First-principles data

ZrCoGa [P-62m], single manganese impurity atom
functional: r²SCAN
remark: it replaces Ga; with a chemical potential of -0.96 eV for the replaced atom
enthalpy of dissolution of the solute from its elemental form: 0.27 eV

eta-Ta2N3 [Pnma], dilute Mn solute
functional: r²SCAN
remark: it replaces Ta; with a chemical potential of -1.7 eV for the replaced atom
enthalpy of dissolution of the solute from its elemental form: 1.18 eV

epsilon-Mn4N, single silicon impurity atom
functional: r²SCAN
remark: it replaces Mn; with a chemical potential of -0.04 eV for the replaced atom
enthalpy of dissolution of the solute from its elemental form: 0.10 eV

Cu3Sn [P63/mmc], single manganese impurity atom
functional: r²SCAN
remark: it replaces Cu; with a chemical potential of 0.0 eV for the replaced atom
enthalpy of dissolution of the solute from its elemental form: 0.02 eV

gamma-TiAl [P4/mmm], single bismuth impurity atom
functional: r²SCAN
remark: it replaces Al; with a chemical potential of -0.74 eV for the replaced atom
enthalpy of dissolution of the solute from its elemental form: 0.49 eV

Ga2Ti7O6 [C2/m], dilute Ag solute
functional: r²SCAN
remark: it replaces Ga; with a chemical potential of -0.45 eV for the replaced atom
enthalpy of dissolution of the solute from its elemental form: 1.07 eV

CoCu2Al7 [P4/mnc], dilute Sn solute
functional: r²SCAN
remark: it replaces Al; with a chemical potential of -0.07 eV for the replaced atom
enthalpy of dissolution of the solute from its elemental form: 0.86 eV

hexagonal MnPtGa, single tellurium impurity atom
functional: r²SCAN
remark: it replaces Ga; with a chemical potential of -0.45 eV for the replaced atom
enthalpy of dissolution of the solute from its elemental form: 1.50 eV

Sc2Te [Pnma], dilute Cu solute
functional: r²SCAN
remark: it replaces Te; with a chemical potential of -2.72 eV for the replaced atom
enthalpy of dissolution of the solute from its elemental form: -0.44 eV

hexagonal Pd2Ge [P-62m], dilute Fe solute
functional: r²SCAN
remark: it replaces Ge; with a chemical potential of -1.15 eV for the replaced atom
enthalpy of dissolution of the solute from its elemental form: 0.42 eV

La10Si8O3 [P6/mmm], dilute N_O
functional: r²SCAN
remark: with a chemical potential of -5.82 eV for the replaced atom
enthalpy of dissolution of the solute from its elemental form: -2.88 eV

tetragonal Fe2B, single manganese impurity atom
functional: r²SCAN
remark: it replaces Fe; with a chemical potential of -0.19 eV for the replaced atom
enthalpy of dissolution of the solute from its elemental form: -0.18 eV

η-AuSn4 [Ccce], single ruthenium impurity atom
functional: r²SCAN
remark: it replaces Au; with a chemical potential of -0.29 eV for the replaced atom
enthalpy of dissolution of the solute from its elemental form: -0.86 eV

C15 LaAl2, single copper impurity atom
functional: r²SCAN
remark: it replaces Al; with a chemical potential of -0.69 eV for the replaced atom
enthalpy of dissolution of the solute from its elemental form: -0.14 eV

Sc5Ge4 [Pnma], single hafnium impurity atom
functional: r²SCAN
remark: it replaces Sc; with a chemical potential of -1.18 eV for the replaced atom
enthalpy of dissolution of the solute from its elemental form: -0.93 eV

Hf5C4N [Immm], dilute O_N
functional: r²SCAN
remark: with a chemical potential of -3.81 eV for the replaced atom
enthalpy of dissolution of the solute from its elemental form: -5.66 eV

hexagonal Sb2Te [P-3m1], dilute Sc solute
functional: r²SCAN+rVV10
remark: it replaces Sb; with a chemical potential of 0.0 eV for the replaced atom
enthalpy of dissolution of the solute from its elemental form: -3.06 eV

V2C [P-3m1], dilute Zn solute
functional: r²SCAN
remark: it replaces V; with a chemical potential of -0.28 eV for the replaced atom
enthalpy of dissolution of the solute from its elemental form: 2.22 eV

cubic ScB12, dilute Mg_Sc
functional: r²SCAN
remark: with a chemical potential of -2.95 eV for the replaced atom
enthalpy of dissolution of the solute from its elemental form: -0.02 eV

pyrite-type SiP2, single arsenic impurity atom
functional: r²SCAN
remark: it replaces P; with a chemical potential of -0.07 eV for the replaced atom
enthalpy of dissolution of the solute from its elemental form: 0.35 eV

Sc4GeS2 [Cmcm], single manganese impurity atom
functional: r²SCAN
remark: it replaces Ge; with a chemical potential of -2.45 eV for the replaced atom
enthalpy of dissolution of the solute from its elemental form: 0.27 eV

NiPdGe [P4/nmm], single phosphorus impurity atom
functional: r²SCAN
remark: it replaces Ge; with a chemical potential of -1.06 eV for the replaced atom
enthalpy of dissolution of the solute from its elemental form: -1.26 eV

silver subfluoride (Ag2F) [P-3m1], dilute Al solute
functional: r²SCAN
remark: it replaces Ag; with a chemical potential of -0.2 eV for the replaced atom
enthalpy of dissolution of the solute from its elemental form: -3.03 eV

Hf6CO [P-31c], single cobalt impurity atom
functional: r²SCAN
remark: it replaces O; with a chemical potential of -5.67 eV for the replaced atom
enthalpy of dissolution of the solute from its elemental form: 1.32 eV